Nb2Ta5, thin (101)-oriented layer, approx. thickness: 10 Å, orientation: {710} (parent cubic basis), substitution: V for outermost Ta / PBEsol / electron work function 3.73 eV
(100) RuYSi surface in P4/nmm, 10.4-Å-thick slab / HSE06 / electron work function 3.66 eV
(110) Ga2Co3 surface in P4/mmm, 5.9-Å-thick slab / HSE06 (remark: doubtful: the cells may be in different spin or electronic states, so their differences needn't come from the stated change) / electron work function 4.34 eV
(11-20) ZnNiIrBa surface in R3m, 4.3-Å-thick slab / r2SCAN / electron work function 3.47 eV
Zr2Ga in P63/mmc, (10-10) surface, 8.3 Å film / r2SCAN+D3(BJ) / electron work function 3.75 eV
(100) Al2Mn3B2 surface in Cmmm, 5.7-Å-thick slab / PBEsol (remark: doubtful: the cells may differ in a second way, such as a distortion that only some of them made, so their differences needn't come from the stated change) / electron work function 4.09 eV
(11-20) BiSnTi4N2 surface in P-6m2, 8.0-Å-thick slab / r2SCAN+SOC / electron work function 3.79 eV
Cu3Si in Pm-3m, (111) surface, 6.2 Å film / r2SCAN (remark: doubtful) / electron work function 4.83 eV
(110) Hf3Mg5 surface in P4/mmm, 4.4-Å-thick slab / WC / electron work function 3.06 eV
Al5Ni, thin (110)-oriented layer, ~8 Å thick, outermost Al replaced by Cu / r2SCAN / electron work function 4.41 eV
NbScGe, thin (001)-oriented layer, thickness ≈ 7 Å, indices referred to the ordered cell / LDA / electron work function 2.79 eV
(110) NiO2F surface in C222_1, 11.9-Å-thick slab / MS-PBEl (remark: doubtful) / electron work function 6.30 eV
(100) Zn5Au surface in P2_1/m, 7.7-Å-thick slab / r2SCAN / electron work function 4.39 eV
(100) Pt5Ti surface in Cmmm, 5.8-Å-thick slab / r2SCAN / electron work function 5.13 eV
(11-20) CuNiSrSi surface in R3m, 8.1-Å-thick slab / HSE06 / electron work function 3.40 eV
(11-20) Au6SrGe surface in R-3m, 17.1-Å-thick slab / r2SCAN / electron work function 4.80 eV